Simulation summary

Q: What does r2SCAN+rVV10 give for a free-standing (001) slab of tetragonal (P42/nmc) ZrO2 with 4 cation layers (indexing cell 3.6 Å × 3.6 Å × 5.2 Å, H2O uptake of 2 per 26 Å² per side) (remark: the same calculation in HSE06 missed its lab check; it may have no barrier to the lower form; sensitive to the arrangement of H; only metastable; the k-mesh can miss a band edge)?
A: The ionisation energy (from the bulk band edge, mean of both faces) is 5.37 eV.

Task: estimate the HSE06 on r2SCAN+rVV10 geometries result for a free-standing (100) slab of polar orthorhombic (Pca21) Hf0.5Zr0.5O2 with 6 cation layers (polar c axis, layer-by-layer Hf/Zr ordering, 2 adsorbed NH3 per face per 26 Å² surface unit cell) (remark: not checked against measurements; sensitive to the arrangement of H; the k-mesh can miss a band edge).
Answer: ionisation energy (polarization's positive face) 4.84 eV

Task: estimate the one-shot HSE06 on r2SCAN+rVV10 orbitals and geometries result for an unsupported monoclinic θ-Al2O3(001) film (C2/m, 6 cation layers) (hkl for a 11.8 × 2.9 × 5.6 Å cell, ε_biax = -2%, bare) (remark: this method missed its lab check; the k-mesh can miss a band edge).
Answer: ionisation energy (from the bulk band edge, mean of both faces) 11.17 eV

Task: estimate the one-shot HSE06 on r2SCAN+rVV10 orbitals and geometries result for a free-standing (101) slab of tetragonal (P42/nmc) Hf0.5Zr0.5O2 with 6 cation layers (indexed on a 3.6 × 3.6 × 5.2 Å cell, Hf and Zr in alternate planes, with 2 H2O taken up on each face, doped with 2 Y for Hf and 1 O vacancy per 45 Å² cell, dopants in the outermost cation layer at the face with the higher vacuum level before doping) (remark: not checked against measurements; sensitive to the arrangement of H; the k-mesh can miss a band edge).
Answer: ionisation energy (face with the higher vacuum level before doping) 6.38 eV, ionisation energy (face with the lower vacuum level before doping) 7.71 eV, electron affinity (face with the higher vacuum level before doping) 0.82 eV, electron affinity (face with the lower vacuum level before doping) 2.15 eV and calculated band gap (counting any surface states) 5.55 eV

Q: What does r2SCAN+rVV10 give for a slab model of the antipolar orthorhombic Pbca Hf0.5Zr0.5O2 (001) surface (free-standing, 6 cation layers) (Miller indices referred to a 10.0 × 5.2 × 5.1 Å cell, Hf and Zr alternating plane by plane, unpassivated, 1 Sr on Hf sites and 1 O vacancy per 53 Å² surface cell, dopants in the central layers) (remark: not checked against measurements; the doped film is only metastable; the k-mesh can miss a band edge)?
A: The ionisation energy (face with the higher vacuum level) is 7.34 eV, the ionisation energy (face with the lower vacuum level) is 7.09 eV, the electron affinity (face with the higher vacuum level) is 3.35 eV, the electron affinity (face with the lower vacuum level) is 3.09 eV and the calculated band gap (counting any surface states) is 4.00 eV.

Task: estimate the one-shot HSE06 on r2SCAN+rVV10 orbitals and geometries result for an unsupported 6-cation-layer Hf0.5Zr0.5O2 (-111) slab cleaved from the monoclinic P21/c phase (Hf and Zr in alternate planes, bare, doped with 1 La for Hf and 1 F for O per 44 Å² cell, dopants in the second cation layer) (remark: not checked against measurements; the k-mesh can miss a band edge).
Answer: ionisation energy (face near the dopants) 7.81 eV, ionisation energy (far face) 7.34 eV, electron affinity (face near the dopants) 2.89 eV, electron affinity (far face) 2.42 eV and calculated band gap (counting any surface states) 4.93 eV

Task: estimate the one-shot HSE06 on r2SCAN+rVV10 orbitals and geometries result for free-standing TiO2(001) (α-PbO2-type parent phase, Pbcn, No. 60, thickness of 6 cation layers) (indexing cell 4.5 × 5.5 × 4.9 Å, surface cell 2×1, H2O coverage per face: 3 per 50 Å²) (remark: this method missed its lab check; sensitive to the arrangement of H; the k-mesh can miss a band edge).
Answer: ionisation energy (from the bulk band edge, mean of both faces) 7.25 eV

Q: What does one-shot HSE06 on r2SCAN+rVV10 orbitals and geometries give for a free-standing (0001) film of 7 cation layers cut from α (corundum, R-3c) Al2O3 (indexed on a 4.8 × 4.8 × 13.0 Å cell, 2×2 cell, bare, doped with 1 Sc for Al per 78 Å² cell, dopants in the outermost cation layer) (remark: not checked against measurements; the k-mesh can miss a band edge)?
A: The ionisation energy (face near the dopants) is 6.51 eV, the ionisation energy (far face) is 7.45 eV, the electron affinity (face near the dopants) is 1.15 eV, the electron affinity (far face) is 2.08 eV and the calculated band gap (counting any surface states) is 5.36 eV.

Q: What does one-shot HSE06 on r2SCAN+rVV10 orbitals and geometries give for a freestanding anatase (I41/amd) TiO2 (101) slab with 6 cation layers (dopants in the second cation layer: 1 Ca for Ti and 1 O vacancy in a bare 2×1 cell of 39 Å²) (remark: not checked against measurements; the k-mesh can miss a band edge)?
A: The ionisation energy (face near the dopants) is 8.35 eV and the ionisation energy (far face) is 8.40 eV.

Task: estimate the one-shot HSE06 on r2SCAN+rVV10 orbitals and geometries result for a free-standing (101) slab of polar orthorhombic (Pca21) HfO2 with 8 cation layers (polar axis ∥ c, biaxial strain ε = -1.5%, uncapped) (remark: this method missed its lab check; it may have no barrier to the lower form; only metastable; the k-mesh can miss a band edge).
Answer: ionisation energy (from the bulk band edge, polarization's positive face) 6.14 eV and ionisation energy (from the bulk band edge, polarization's negative face) 9.01 eV

Task: estimate the one-shot HSE06 on r2SCAN+rVV10 orbitals and geometries result for a free-standing (111) slab of polar orthorhombic (Pca21) HfO2 with 6 cation layers (polar axis c, with 1 × (OH⁻ added on the positive face and H⁺ added on the negative face), doped with 1 Si for Hf per 45 Å² cell, dopants in the outermost cation layer at the polarization's positive face) (remark: not checked against measurements; sensitive to the arrangement of H; the k-mesh can miss a band edge).
Answer: ionisation energy (polarization's positive face) 7.33 eV, ionisation energy (polarization's negative face) 7.05 eV, electron affinity (polarization's positive face) 1.48 eV, electron affinity (polarization's negative face) 1.21 eV and calculated band gap (counting any surface states) 5.85 eV

Q: What does one-shot HSE06 on r2SCAN+rVV10 orbitals and geometries give for a free-standing (001) slab of polar orthorhombic (Pca21) ZrO2 with 6 cation layers (polar axis c, each 1 by 2 cell of 53 Å² takes up 2 OH⁻ on the positive face and as many H⁺ on the negative, and has 1 O vacancy plus mid-film doping with 2 La for Zr) (remark: not checked against measurements; the doped film is only metastable; sensitive to the arrangement of H; the k-mesh can miss a band edge)?
A: The ionisation energy (polarization's positive face) is 7.21 eV, the ionisation energy (polarization's negative face) is 7.77 eV, the electron affinity (polarization's positive face) is 2.09 eV, the electron affinity (polarization's negative face) is 2.65 eV and the calculated band gap (counting any surface states) is 5.12 eV.